| crystal | symmetry | functional | remark | E_f [eV/atom] | experimental value |
|---|---|---|---|---|---|
| IrSbSe | Pmn21 | PET-MAD-S 1.6 (machine-learned potential) | - | -0.5 | - |
| CaPd7 | Fm-3m, #225 | r2SCAN+D3(BJ)-ATM+SOC | - | -0.3 | - |
| Mg2Pb2SSe3 | P3m1, #156 | HSE06 | - | -0.9 | - |
| NaCsTe | F-43m, #216 | SevenNet-0 (machine-learned potential) | - | -0.9 | - |
| In2AsBi | I-42d, #122 | PET-MAD-S 1.6 (machine-learned potential) | - | -0.2 | - |
| Hf2TiSeS5 | P1, #1 | rVV10 | - | -1.5 | - |
| Sc2Ge | P4/nmm, #129 | r2SCAN+rVV10 | - | -0.8 | - |
| H2Sn2SOI2 | Cm, #8 | r2SCAN | doubtful: it includes the strain energy of another functional's geometry | -0.7 | - |
| ZrTiPd | P4/nmm, #129 | BLYP | - | -0.5 | - |
| Rb2Ag2ThO4 | C2/m, #12 | SevenNet-l3i5 (machine-learned potential) | - | -1.7 | - |
| PtCu2Al3 | Cmmm | PBEsol | - | -0.5 | - |
| CsRhF6 | R-3 | GAM | - | -1.9 | - |
| GaAlB2As4 | Amm2 | MACE-MPA-0+D3(BJ) (machine-learned potential) | - | 0.0 | - |
| tetragonal CsAgCl2 | - | rev-vdW-DF2 | - | -1.4 | - |
| Y5Te | P4/mmm, #123 | HSE06 | doubtful: it includes the strain energy of another functional's geometry | -0.4 | - |
| In3SbS3 | Cm, #8 | optB86b-vdW | doubtful: it includes the strain energy of another functional's geometry | -0.4 | - |
| BaY2Ag3 | P4/mmm, #123 | mBEEF | - | -0.4 | - |
| YPdAuAg | I-4m2, #119 | r2SCAN+SOC | - | -0.6 | - |
| NiAgAl | Cmcm | optB88-vdW | doubtful: it relaxed to a cell whose proportions differ from the given one's by over 8% | -0.3 | - |
| Sr2Cu2MgO2Se2 | I4/mmm, #139 | HSE06 | - | -1.8 | - |
| SnTaSbO6 | C2, #5 | MACE-MPA-0 (machine-learned potential) | - | -2.1 | - |
| MoZr3Nb2N6 | P-6m2 | r2SCAN+SOC | - | -1.4 | - |
| Zr2Ru3In | P4/mmm, #123 | PBEsol | - | -0.5 | - |
| Sc4RhIn | P4/mmm, #123 | r2SCAN | - | -0.6 | - |
| Hf5BN4 | I4/m, #87 | PBEsol | - | -1.7 | - |
| chalcopyrite AgGaS2 | I-42d | HSE06 | - | -0.6 | formation enthalpy -302.8 kJ/mol (298 K, EMF) |
| LiCuS | P63/mmc | PBEsol | - | -0.7 | - |
| Hf3Sn | Pm-3m | r2SCAN | - | -0.3 | - |
| cesium tetrafluoroaluminate | P4/mmm, #123 | LDA | - | -3.6 | - |
| TaVNi6 | Cmmm, #65 | LDA | - | -0.3 | - |
| Lu2Pd2Si | Immm, #71 | HSE06 | doubtful: it includes the strain energy of another functional's geometry | -1.0 | - |
| CuCoP | P4/nmm, #129 | r2SCAN | - | -0.3 | - |